| Compound | Case | Theory | Ge-F distance (bond to the leaving group) [Å] | Magnitude of the imaginary frequency [cm-1] |
|---|---|---|---|---|
| second transition state in the aqueous cleavage of the Ge-F bond of Ge(OH)3-F by F⁻ | 3 further explicit waters, etchant at 1 mol/L, associative path; at this point: Ge-F breaks | B3LYP-D4/C-PCM | 2.769 | 89 |